{"compound": "Ni17S18", "space_group": "R-3m", "method": "r²SCAN", "remark": "metallic, and in good metals electrons carry most of the heat", "bulk-to-shear modulus ratio": 2.68, "longitudinal speed of sound [km s⁻¹]": 5.55, "shear-wave speed c_s [km s⁻¹]": 2.77, "mean sound speed [km s⁻¹]": 3.11, "Debye temp. [K]": 382, "minimum lattice contribution to the thermal conductivity [W/mK]": 1.1}
{"compound": "BiZnO2Cl", "space_group": "P21/m", "method": "r2SCAN shifted to the HSE06 gap + SOC", "RI (long-wavelength limit)": 2.07, "high-frequency dielectric constant": 4.26, "RI at 589 nm": 2.13, "optical anisotropy Δn in the long-wavelength limit": 0.066, "birefringence at a wavelength of 589 nm": 0.077, "Abbe value": 24}